Computed values

Crystal & System & Method & Remark & Result \\
\hline
5-atom Al cluster on TiN(111) capped by 1 ML F occupying the N sites of the following layer & lowest-energy flat-lying configuration & r2SCAN+rVV10 & a lower flat form between the capping groups may have been missed; an idealized termination & minimum Al–Al distance within the cluster 2.48 Å; shortest distance to a surface F atom 3.08 Å; cluster net spin magnetic moment from Hirshfeld analysis 0.8 μ_B; cluster/support interaction energy with the isolated cluster kept at its adsorbed geometry (positive for attraction) 0.59 eV \\
4-atom aluminum cluster supported on monolayer HfS$_2$ in the 1T phase & lowest-energy flat-lying configuration & r2SCAN+rVV10 & the flat form isn't level & minimum Al–Al distance within the cluster 2.60 Å; shortest distance to a surface S atom 2.35 Å; cluster net charge from Bader analysis 3.68 e; cluster net spin magnetic moment from Hirshfeld analysis 0.0 μ_B; cluster/support interaction energy with the isolated cluster kept at its adsorbed geometry (positive for attraction) 4.49 eV \\